rhombohedral tin bismuth selenide (SnBiSe3) (space group R-3); optB88-vdW; enthalpy of formation -0.36 eV per atom
tetragonal CaMgLa2 intermetallic (space group P4mm); r²SCAN+SOC (remark: doubtful: it includes the strain energy of another functional's geometry); enthalpy of formation -0.02 eV per atom
beta-K2SO4-type barium orthosilicate; BEEF-vdW; enthalpy of formation -3.10 eV per atom; vs observed: formation enthalpy -2287.8 kJ/mol (298 K)
triclinic In5AlAs4P2 (space group P1); r2SCAN meta-GGA; enthalpy of formation -0.42 eV per atom
cubic TiNb intermetallic (space group Pm-3m); BLYP (remark: doubtful: it includes the strain energy of another functional's geometry); enthalpy of formation 0.07 eV per atom
orthorhombic TaPd2 intermetallic (space group Immm); r²SCAN+SOC (remark: doubtful: it includes the strain energy of another functional's geometry); enthalpy of formation -0.46 eV per atom
Rb2LiMnH6 (space group P-3m1); r2SCAN meta-GGA; enthalpy of formation -0.29 eV per atom
hexagonal barium strontium nickel oxide (BaSrNi2O6) (space group P-6m2); TM; enthalpy of formation -1.86 eV per atom
trigonal Ca2MgAg3 intermetallic (space group P-3m1); HSE06 hybrid DFT (remark: doubtful: it includes the strain energy of another functional's geometry); enthalpy of formation -0.22 eV per atom
Cd3SSe2 (space group Cc); SCAN+rVV10 (remark: doubtful: it includes the strain energy of another functional's geometry); enthalpy of formation -0.70 eV per atom
rhombohedral Sc4Au3In intermetallic (space group R-3m); PET-MAD-S 1.6 (machine-learned potential); enthalpy of formation -0.78 eV per atom
trigonal Mg3Y2Au4 intermetallic (space group P-3m1); DFT-LDA (remark: doubtful: it includes the strain energy of another functional's geometry); enthalpy of formation -0.67 eV per atom